Computed values

cubic diamond (C), substitutional Pt (Pt(C)), charge state +2, free-carrier scattering neglected, defect concentration 1 × 10²⁰ cm⁻³ by PBEsol (partly with r2SCAN force constants) + T-matrix and Boltzmann transport (remark: the same calculation in r2SCAN missed its lab check on dopants that give free carriers; from a small supercell, whose images affect the defect strongly) → κ_lat at 300 K with boundary scattering (L = 20 nm) 64.7 W/(m K), κ_lat at 300 K with boundary scattering (L = 100 nm) 179 W/(m K), κ_lat at 300 K with boundary scattering (L = 1000 nm) 345 W/(m K)
gaseous AlCl2(NCO), name: dichloro(isocyanato)aluminium by ωB97M-V without VV10//ωB97X-D3(BJ) (remark: not checked against measurements) → static isotropic electronic polarizability α_iso 10.5 Å3